[RPBE on rescaled r2SCAN geometries] hexagonal tungsten carbide WC [P-6m2, no. 187], brittle cleavage parallel to the (01-12) crystallographic plane, WC-type, cleaved between atomic layers 0.41 Å apart to give C- and W-terminated surfaces (remark: not checked against measurements; may be of another magnetic state): relaxed work of separation (both faces together, in the 1×1 cell) = 7.47 J/m², rigid work of separation (both faces together, unrelaxed) = 9.47 J/m², peak traction (in rigid separation, estimated at r2SCAN's peak opening) = 75.8 GPa
[RPBE on rescaled r2SCAN geometries] cubic Mo [Im-3m, no. 229], decohesion at a (100) layer of scandium atoms substituting for molybdenum, Sc coverage 2.52 atoms nm⁻² or 1 per 4 primitive 1×1 cells, no net cell charge, cleavage through a 1.58 Å interlayer gap (remark: not checked against measurements; may be of another magnetic state): relaxed work of separation (both faces together) = 5.36 J/m²
[r2SCAN+rVV10 on r2SCAN geometries] cubic nickel silicide NiSi2 [Fm-3m, no. 225], brittle cleavage parallel to the (100) crystallographic plane, CaF2-type, cut across a 1.35 Å interplanar gap to give one Si- and one Ni-terminated surface (remark: not checked against measurements): relaxed work of separation (both faces together, in the 1×1 cell) = 3.97 J/m², rigid work of separation (both faces together, unrelaxed) = 4.42 J/m², peak traction (in rigid separation, estimated at r2SCAN's peak opening) = 27.6 GPa
[r2SCAN+rVV10 on r2SCAN geometries] cubic beryllium telluride BeTe [F-43m, no. 216], brittle cleavage parallel to the (100) crystallographic plane, split across an interplanar gap of 1.42 Å, exposing beryllium on one face and tellurium on the opposite face (remark: not checked against measurements; the clean faces are a reconstruction, which may need heat to form; may depend on the slab's thickness): relaxed work of separation (both faces together, in the 1×1 cell) = 3.54 J/m²
[RPBE on rescaled r2SCAN geometries] RuO2 [P42/mnm], cleavage on the (100) plane, rutile-type structure, cut between atomic planes 0.50 Å apart, with O outermost on both sides (remark: not checked against measurements): relaxed work of separation (both faces together, in the 1×1 cell) = 2.09 J/m²
[r2SCAN+rVV10 on r2SCAN geometries] TiO2 [I41/amd], cleavage on the (110) plane, anatase structure, cut between atomic planes 1.34 Å apart, with Ti and O outermost on both sides (remark: not checked against measurements; may depend on the slab's thickness; the clean faces are a reconstruction, which may need heat to form): relaxed work of separation (both faces together, in the 1×1 cell) = 2.73 J/m²
[r2SCAN+rVV10 on r2SCAN geometries] ZrAl3 [I4/mmm], cleavage on the (001) plane, D023 structure, cut between atomic planes 2.14 Å apart, with 1 Al per cell outermost on one side and 2 Al per cell on the other (remark: not checked against measurements; r2SCAN probably overstates the clean faces' magnetism): relaxed work of separation (both faces together, in the 1×1 cell) = 3.73 J/m², rigid work of separation (both faces together, unrelaxed) = 3.80 J/m², peak traction (in rigid separation, estimated at r2SCAN's peak opening) = 21.8 GPa
[RPBE on rescaled r2SCAN geometries] hexagonal vanadium aluminum carbide V2AlC [P63/mmc, no. 194], brittle cleavage parallel to the (0001) crystallographic plane, MAX phase, separated at the V–Al interplanar gap (2.15 Å) (remark: not checked against measurements; may be of another magnetic state): relaxed work of separation (both faces together, in the 1×1 cell) = 4.35 J/m², rigid work of separation (both faces together, unrelaxed) = 4.43 J/m², peak traction (in rigid separation, estimated at r2SCAN's peak opening) = 27.6 GPa
[r²SCAN] cubic zirconium nitride ZrN [Fm-3m, no. 225], brittle cleavage parallel to the (111) crystallographic plane, stepped fracture surface, in-plane cell vectors of 6.49 and 6.49 Å at 60° to each other (remark: not checked against measurements; r2SCAN probably overstates the clean faces' magnetism): relaxed work of separation (both faces together, for the lowest structure found in r2SCAN) = 5.16 J/m²
[RPBE on rescaled r2SCAN geometries] tetragonal CuAu intermetallic [P4/mmm, no. 123], brittle cleavage parallel to the (110) crystallographic plane, CuAu-type (L1_0), complementary Cu and Au terminations, layers 1.42 Å apart before cleavage (remark: not checked against measurements): relaxed work of separation (both faces together, in the 1×1 cell) = 1.863 J/m², rigid work of separation (both faces together, unrelaxed) = 2.02 J/m², peak traction (in rigid separation, estimated at r2SCAN's peak opening) = 13.3 GPa
[PBEsol on rescaled r2SCAN geometries] cubic Ir [Fm-3m, no. 225], brittle cleavage parallel to the (110) crystallographic plane, interlayer spacing 1.36 Å at the cleavage plane (remark: not checked against measurements; may be of another magnetic state): relaxed work of separation (both faces together, in the 1×1 cell) = 6.74 J/m², rigid work of separation (both faces together, unrelaxed) = 7.17 J/m², peak traction (in rigid separation, estimated at r2SCAN's peak opening) = 43.1 GPa
[r²SCAN] cubic Rh [Fm-3m, no. 225], decohesion at a (111) layer of ruthenium atoms substituting for rhodium, Ru coverage 4.0 atoms nm⁻² or 1 per 4 primitive 1×1 cells, no net cell charge, cleavage through a 2.19 Å interlayer gap (remark: not checked against measurements; may be of another magnetic state; r2SCAN probably overstates the clean faces' magnetism): relaxed work of separation (both faces together) = 4.71 J/m²